Simulation summary

compound & symmetry & functional & remark & excess enthalpy over a mechanical mixture of Immm Sr3Hg2Sn2 and Immm Sr3Hg2Ge2 [meV per atom] \\
\hline
Sr6Hg4SnGe3 & C2 & r2SCAN meta-GGA & doubtful: it includes the strain energy of another functional's geometry & 3.220 \\